DFT results

Task: estimate the r2SCAN+rVV10 result for a single Bi adatom at a B step (with a triangular microfacet) of Ti(0001) (remark: this method missed its lab check on barriers).
Answer: diffusion barrier for hops on the terrace above the step 0.064 eV, ledge diffusion barrier, hopping at the foot of the step 0.067 eV, E_a for step descent by hopping (initial state at the upper step edge) 0.918 eV, E_ES (hopping), descent saddle relative to terrace saddle 0.695 eV, step-down diffusion barrier via atomic exchange, relative to the upper-edge site 0.189 eV and Ehrlich–Schwöbel barrier via atomic exchange (saddle-point energy at the step minus that on the terrace) -0.034 eV

Task: estimate the r2SCAN + T-matrix and Boltzmann transport result for the point defect Se(O) in baddeleyite-type HfO2 (neutral defect at a three-coordinate O site, Se displaced from the site on relaxation, 1×10²⁰ defects per cm³, isotropic average) (remark: this method missed its lab check; the host's anharmonic force constants fit less well than usual).
Answer: κ_lat(200 K) 15.0 W m-1 K-1, κ_lat(400 K) 8.03 W m-1 K-1 and κ_lat(600 K) 5.68 W m-1 K-1

Task: estimate the r2SCAN on HSE06 geometries result for the F(i)-Zn(Ga) associate in GaN (charge -1, spin 1/2, about Cs symmetry, nucleus: F with 1 Zn at 1.96 Å, 1 N at 2.19 Å and 2 Ga at 2.20 Å, part of the defect, 2.19 Å from the atom with the most spin) (remark: in a test radical the isotropic part was over 25% off the all-electron value).
Answer: ¹⁹F isotropic hfc constant 269 MHz and anisotropic hf coupling A_aniso of ¹⁹F (A∥ = A_iso + 2A_aniso) 146 MHz

Task: estimate the r²SCAN result for the C interstitial near the SiO2/4H-SiC(11-20) interface (depth 6.3 Å in 4H-SiC (interface 2), coordination 1C+2Si for q = +2, 1C+3Si for q = -2) (remark: one site in one model; shallow levels aren't counted).
Answer: stable charge state q at E_F = E_V (4H-SiC) 2 e and stable charge state at the CBM of 4H-SiC -2 e

Q: What does harmonic transition-state theory on optB88-vdW//rev-vdW-DF2 give for the reaction Al(N(CH3)2)3I* → Al(N(CH3)2)2I* + N(CH3)2* on Al-terminated D023-ZrAl3(110) (remark: the same calculation in rev-vdW-DF2 missed its lab check on barriers)?
A: The decadic logarithm of the forward rate coefficient in s⁻¹ at 200 °C is 7.7, the decadic logarithm of the forward rate coefficient in s⁻¹ at 300 °C is 8.4, the decadic logarithm of the forward rate coefficient in s⁻¹ at 400 °C is 8.9 and the log10 of the reverse rate coefficient in s⁻¹ per surface site at 300 °C, for unit coverages of the reacting species is -1.3.

Q: What does r2SCAN on HSE06 geometries give for the Ga(In)-Ga(In) associate in c-In2O3 (charge +1, spin 1/2, on the In site with 6 O at a mean 2.18 Å and the In site with 6 O at a mean 2.19 Å, about C1 symmetry, nucleus: Ga with 5 O at 1.90 to 2.06 Å, part of the defect, 2.75 Å from the atom with the most spin) (remark: the sign means little, as η is near 1)?
A: The C_Q(⁶⁹Ga) is 13.2 MHz.

Task: estimate the HSE06 on r2SCAN geometries result for a Zn atom (bonded to 4 O at 1.98 to 2.02 Å) in a-InGaZnO (In:Ga:Zn = 1:1:2) (quenched, defect-free, sample ID 8) (remark: such values missed their lab check; a learned potential made the glass).
Answer: nuclear quadrupole coupling constant C_Q of ⁶⁷Zn -11.8 MHz

Task: estimate the HSE06 on r2SCAN geometries result for an O atom (bonded to 1 In, 1 Ga and 2 Zn; 3.32 Å from the defect) at interstitial H (charge -1; as H on metal; nearest metals In at 1.8 Å, Ga at 2.5 Å, Zn at 2.7 Å, In at 3.0 Å and Ga at 3.1 Å) in a-InGaZnO (In:Ga:Zn = 3:2:1) (remark: such values missed their lab check; a learned potential made the glass; usually not the lowest form at this charge).
Answer: ¹⁷O quadrupole coupling constant (C_Q) 3.08 MHz

Q: What does r2SCAN+rVV10 give for an N atom (bonded to 2 C and Ta, and to Si of the surface) of intact adsorbed Ta(NtBu)(NEt2)3 on bare NiSi(010), in the setting Pnma, whose b is the shortest axis (coverage 0.44 per nm²) (remark: the thin slab distorts; the surface is metastable, as it has a lower form)?
A: The internuclear distance of the nitrogen-carbon bond is 1.50 Å, the internuclear distance of the nitrogen-tantalum bond is 2.21 Å, the length of the N-Si bond to the substrate is 1.93 Å and the vertical distance above the highest heavy atom of the adsorbate-free surface is 2.0 Å.

Q: What does r²SCAN give for an excess Fe atom in non-crystalline Al2O3 (Fermi energy at midgap) (remark: not checked against measurements; a learned potential made the glass)?
A: The minimum-energy charge state q is 2 e.

Task: estimate the transition-state theory on HSE06-D3(BJ)//r2SCAN+rVV10 result for the reaction O-Al(OiPr)2* + H2O → O-Al(OH)(OiPr)* + iPrOH (co-reactant's ligand exchange; following O-H* + Al(OiPr)3 → O-Al(OiPr)2* + iPrOH; the grafted Al is bonded to one O and two OH of the surface) on hydroxyl-covered α-Al2O3(0001) surface bearing 15.3 bridging OH groups nm⁻² (1.37 nm² supercell) (remark: r2SCAN+rVV10 missed its lab check on barriers; the products lie above the transition state).
Answer: log10 k (s⁻¹) for barrier crossing from the adsorbed state, 300 °C 10.0 and log10 k (s⁻¹) for barrier crossing from the adsorbed state, 400 °C 10.4

Task: estimate the HSE06 on r2SCAN+rVV10 geometries result for tetragonal (P42/nmc) HfO2 with Lu on 6.25% of the cation sites and compensating vacancies on 1.56% of the O sites (clamped to the polar phase's (111) plane at -2% biaxial strain, in its own lowest orientation, one quasi-random Hf30Lu2O63 cell) (remark: not checked against measurements; the tetragonal cell is distorted, and is tetragonal only on average).
Answer: theoretical VBM–CBM gap (counting any defect levels) 5.94 eV